Computed values

According to SCAN, ZnHgSTe (Pmm2, orthorhombic) (remark: doubtful: it includes the strain energy of another functional's geometry) has a ΔH$_f$ of -0.38 eV/atom. According to DFT (PBE), NbW$_2$Mo (Cmm2, orthorhombic) has a near-Fermi-level density of states (DOS, window half-width ≈ 0.2 eV) of 0.419 states/eV per atom and an average v$_F$ of 7.242 10⁵ m/s.